DFT results

[HSE06 on r2SCAN geometries] a-In–Ga–Zn–O with cation ratio In:Ga:Zn = 4:1:1, In atom (bonded to 6 O; 3.07 Å from the defect) at an O vacancy holding one H (charge -1; as H on metal; the missing O was bonded to 3 In; nearest metals In at 1.4 Å, In at 2.2 Å, In at 2.6 Å, In at 3.6 Å and Ga at 3.8 Å) (remark: such values missed their lab check, which had only other elements; a learned potential made the glass; metals trap two of the electrons, and in HSE06 such forms are almost never as stable as charge +1; includes a lasting rearrangement of the glass): QCC C_Q for In-115 = 250 MHz
[HSE06 on r2SCAN geometries] amorphous In-Ga oxide (In:Ga = 1:2), In atom (bonded to 7 O; 3.53 Å from the defect) at an O vacancy (charge 0; the missing O was bonded to 2 Ga; nearest metals Ga at 1.6 Å, Ga at 1.7 Å, Ga at 2.6 Å, In at 3.3 Å and In at 3.5 Å) (remark: such values missed their lab check, which had only other elements; a learned potential made the glass): QCC C_Q for In-115 = -92 MHz
[HSE06 on r2SCAN geometries] a-In-Zn-O (cation ratio In:Zn = 5:1), In atom (bonded to 5 O; 3.23 Å from the defect) at an O vacancy holding one H (charge +1; as H on metal; the missing O was bonded to 4 In; nearest metals In at 2.0 Å, In at 2.3 Å, In at 2.5 Å, In at 2.9 Å and Zn at 3.4 Å) (remark: such values missed their lab check, which had only other elements; a learned potential made the glass): QCC C_Q for In-115 = 187 MHz
[LAK on r2SCAN geometries] amorphous In-Ga-Zn oxide (In:Ga:Zn = 3:2:1), In atom (bonded to 6 O; 2.12 Å from the defect) at an O vacancy (charge +2; the missing O was bonded to 2 In, 1 Ga and 1 Zn; nearest metals Ga at 2.0 Å, In at 2.1 Å, Zn at 2.2 Å, In at 2.2 Å and In at 3.4 Å) (remark: such values missed their lab check, which had only other elements; a learned potential made the glass): QCC C_Q for In-115 = -185 MHz
[r²SCAN] a-In-Ga-O (cation ratio In:Ga = 2:1), In atom (bonded to 7 O; to 6 O without the defect; 2.56 Å from the defect) at interstitial H (charge +1; as a hydroxyl; nearest metals In at 2.5 Å, In at 2.6 Å, Ga at 2.6 Å, In at 3.0 Å and In at 3.3 Å) (remark: such values missed their lab check, which had only other elements; a learned potential made the glass; the sign means little, as η is near 1): QCC C_Q for In-115 = 245 MHz, asymmetry parameter η of the electric field gradient tensor = 0.90
[r²SCAN] a-In-Ga-O (cation ratio In:Ga = 3:1), In atom (bonded to 6 O; 3.01 Å from the defect) at an O vacancy holding two H (charge +2; as one H on metal and a hydroxyl; the missing O was bonded to 2 In and 2 Ga; nearest metals Ga at 1.8 Å, In at 2.4 Å, Ga at 2.4 Å, In at 2.4 Å and Ga at 3.4 Å) (remark: such values missed their lab check, which had only other elements; a learned potential made the glass; the sign means little, as η is near 1): QCC C_Q for In-115 = 341 MHz, asymmetry parameter η of the electric field gradient tensor = 0.98